Simulation summary

With one-shot HSE06 on r²SCAN+rVV10 orbitals and geometries, we obtain for an unsupported (001) slab of rutile TiO2 (space group P42/mnm) containing 10 cation layers (2×2, N-substituted faces, 2 × (2 N in place of 3 O) on each side per 84 Å² cell) (remark: not checked against measurements; one-shot gaps come out too wide in this compound; the k-mesh can miss a band edge) an EEA on the high-vacuum-level side of the film of 3.19 eV, an electron affinity of the surface with the lower vacuum level of 2.77 eV and a calculated energy band gap (counting any surface states) of 3.19 eV.
With one-shot HSE06 on r²SCAN+rVV10 orbitals and geometries, we obtain for a free-standing (112) film of 8 cation layers cut from tetragonal (P42/nmc) HfO2 (indexed on a 3.6 × 3.6 × 5.2 Å cell, with 1 × (O replaced by NH) on each face per 36 Å² cell) (remark: not checked against measurements; it may have no barrier to the lower form; sensitive to the arrangement of H; only metastable; the k-mesh can miss a band edge) a mean electron affinity of the two faces of 1.18 eV and a calculated energy band gap (counting any surface states) of 5.40 eV.
Calculations on a free-standing (211) film of 5 cation layers cut from antipolar orthorhombic (Pbca) ZrO2 (indexed on a 10.1 × 5.3 × 5.1 Å cell, with 3 HF taken up on each face per 91 Å² cell) with r²SCAN+rVV10 (remark: not checked against measurements; sensitive to the arrangement of H; the k-mesh can miss a band edge) yield an average bulk-based EA of the two surfaces of 2.83 eV.
With one-shot HSE06 on r²SCAN+rVV10 orbitals and geometries, we obtain for the 6-cation-layer CeO2(100) slab (fluorite, Fm-3m) in vacuum (lattice relaxed parallel to the surface, original as-cut areas, both faces bare) (remark: not checked against measurements; one-shot gaps come out too wide in this compound; the k-mesh can miss a band edge) a mean electron affinity of the two faces of 3.82 eV and a calculated energy band gap (counting any surface states) of 4.24 eV.
With HSE06 on r²SCAN+rVV10 geometries, we obtain for an unsupported (010) nanosheet comprising 8 cationic layers of orthorhombic Pca21-Hf0.5Zr0.5O2 (c as the polar axis, Hf layers alternating with Zr layers, each surface carrying 2 adsorbed H2O per 27 Å²) (remark: not checked against measurements; sensitive to the arrangement of H; the k-mesh can miss a band edge) an average bulk-based EA of the two surfaces of 2.28 eV.
With r²SCAN+rVV10, we obtain for an unsupported (101) nanosheet comprising 6 cationic layers of t-HfO2 (P42/nmc) (Miller indices referred to a 3.6 × 3.6 × 5.2 Å cell, clean surfaces, 1 Ba substituting for Hf and 1 O vacancy per 45 Å² cell, dopants in the central layers) (remark: not checked against measurements; includes the doped film's leaving its phase; the k-mesh can miss a band edge) an EEA on the high-vacuum-level side of the film of 2.66 eV.
With one-shot HSE06 on r²SCAN+rVV10 orbitals and geometries, we obtain for a free-standing (101) film of 6 cation layers cut from anatase (I41/amd) TiO2 (2×1 cell, bare, doped with 1 Zr for Ti per 39 Å² cell, dopants in the second cation layer) (remark: not checked against measurements; one-shot gaps come out too wide in this compound; the k-mesh can miss a band edge) a depth of the conduction band minimum below the vacuum level of the face near the dopants of 4.31 eV, an E_vac − E_CBM at the far surface of 4.23 eV and a calculated energy band gap (counting any surface states) of 4.16 eV.
With one-shot HSE06 on r²SCAN+rVV10 orbitals and geometries, we obtain for an unsupported (100)-oriented slab of 6 cation layers from the P42/mnm body-centred tetragonal polymorph of ZnO (planes indexed in a 5.5 × 5.5 × 3.3 Å lattice, (2×1) surface mesh, loading of 2 H2O/36 Å² on each face) (remark: not checked against measurements; sensitive to the arrangement of H; the k-mesh can miss a band edge) an average bulk-based EA of the two surfaces of 4.13 eV.